Simulation summary

c-In2O3, Mo dopant on an In site next to a N dopant on an O site, net charge +1, electron spin 1/2, host In site with 6 bonds to O averaging 2.19 Å, symmetry close to C1
functional: DD-PBE0 on HSE06 geometries
integrated spin density summed over all In sites: 0.03 electrons
integrated spin density summed over all Mo sites: 0.88 electrons
integrated spin density summed over all N sites: -0.06 electrons
integrated spin density summed over all O sites: 0.16 electrons

zinc-blende InP (F-43m), In-on-P antisite defect, charge state +2, S = 1, approximately C_3v symmetry
functional: PBEsol on HSE06 geometries
remark: the ground state is unsure
integrated spin density summed over all In sites: 1.23 electrons
integrated spin density summed over all P sites: 0.77 electrons